Calculated properties

Formula	Space group	Case	Method	Remark	Change in unrelaxed cleavage energy per Re atom with respect to the pristine crystal [eV]	Critical cleavage stress σ_c for rigid separation [GPa]	Peak traction change Δσ_max/σ_max,0 relative to the pure crystal [%]
cubic Mo	Im3̄m	decohesion at a (100) layer of rhenium atoms substituting for molybdenum, 2.52 Re per nm² or 1 per 4 primitive cells of the plane, neutral cell, cut between atomic planes 1.58 Å apart	r2SCAN	not checked against measurements; r2SCAN probably overstates the clean faces' magnetism	0.26	43.7	1.9